Compound  Case  Theory  Remark  Result
amorphous SiO2 with 4.1 OH per nm²  reaction OH* + iPrOH → OiPr* + H2O (iPrOH = isopropanol), 1.45 nm² cell  HSE06-D3(BJ)//r2SCAN+rVV10  not checked against measurements; one patch of a glass that a learned potential made; the gaseous product is hardly bound there; the slab has a lower form  reaction energy (from the separated reactants to the adsorbed products) -0.17 eV
BH* → B* + H* on O-precovered Mo(110) (8.0 O/nm²)  in-plane cell area 1.12 nm²  rev-vdW-DF2  not checked against measurements  reaction energy (each species adsorbed separately) 0.06 eV
θ-CuAl$_{2}$(001), Al-terminated: cyclo[CH$_{2}$CHCHCHCH$_{2}$CHCHCH]* → cyclo[CH$_{2}$CHCHCHCHCHCHCH]* + H*  -  rev-vdW-DF2  not checked against measurements  reaction energy (each species adsorbed separately) 0.44 eV
hydrogenated amorphous SiCN with 39 atomic percent hydrogen (simulated as Si$_{36}$N$_{22}$C$_{28}$H$_{54}$)  reaction Si-H + HBr → Si-Br + H2 of one molecule with one Si-H bond, at one Si–H bond of length 1.5 Å chosen for a low saddle-point energy, with nearest neighbours 1 H, 1 N and 2 C for the attacked atom and 1 Si for the leaving atom  rev-vdW-DF2 on r2SCAN+rVV10 geometries  the same calculation in r2SCAN+rVV10 missed its lab check on reaction energies; the glass is a bond-switching model  reaction energy (from the free gas and the empty glass, with the by-product removed to the gas, negative if favourable) -1.06 eV
the reaction cyclo[CH(O)CHCH2CHCHCH]* → cyclo[CCH(O)CHCHCHCH2]* + H* on Rh(211)  -  RPBE//rev-vdW-DF2  not checked against measurements  reaction energy (each species adsorbed separately) 0.27 eV
CNC(CH₃)NC* dissociation into CH₃CNC* and CN* on Ru(0001)  -  r2SCAN+rVV10//rev-vdW-DF2  not checked against measurements  reaction energy (each species adsorbed separately) 0.21 eV
I transfer from adsorbed SiBrI$_{2}$ to the Si/Ti-terminated C54-TiSi$_{2}$(131) surface (unit cell with a < b < c) to give SiBrI* and I*  -  optB88-vdW//rev-vdW-DF2  not checked against measurements; a bond is so stretched that an adsorbate may be little more than its pieces  reaction energy (each species adsorbed separately) -1.16 eV
amorphous TiO$_{2}$ with 4.1 OH/nm²  reaction O-[C5H13O2Si]* + MoO2Cl2 → O-MoOCl2(O[C5H13O2Si])* at a full inhibitor layer of trimethoxy(propyl)silane (bound by Si(nPr)(OMe)3 + H* → SiC5H13O2* + CH4O; 2.0 per nm²), less one molecule per cell,, A = 1.46 nm² per cell  rev-vdW-DF2//r2SCAN+rVV10  not checked against measurements; one patch of a glass that a learned potential made; other bonds change too  reaction energy (from the separated reactants to the adsorbed products) -0.58 eV
amorphous Ta$_{2}$O$_{5}$ with 4.7 OH/nm²  reaction [C2H5O]* + MoO2Cl2 → Cl* + [C2H5O]MoO2Cl at a full inhibitor layer of ethanol (bound by EtOH + OH* → C2H5O* + H2O; 4.7 per nm²), A = 1.27 nm² per cell  r2SCAN+rVV10  not checked against measurements; one patch of a glass that a learned potential made; the slab has a lower form  reaction energy (from the separated reactants to the separated products) 0.14 eV
AlH$_{2}$(CH$_{3}$)* dissociation into AlH$_{2}$* and CH$_{3}$* on the Al/Co-terminated CoAl(110) surface  -  rev-vdW-DF2  this method puts whole depositions too far uphill  reaction energy (each species adsorbed separately) 0.59 eV
*SiHF$_{2}$ → *SiF$_{2}$ + *H over W(110)  -  rev-vdW-DF2  not checked against measurements  reaction energy (each species adsorbed separately) -0.14 eV
splitting of Al(C$_{2}$H$_{5}$)(CH$_{3}$)* into Al(CH$_{3}$)* and C$_{2}$H$_{5}$* on the Al$_{3}$Ta(110) surface with aluminum as the outermost layer  -  optB88-vdW//rev-vdW-DF2  this method puts whole depositions too far uphill  reaction energy (each species adsorbed separately) 0.25 eV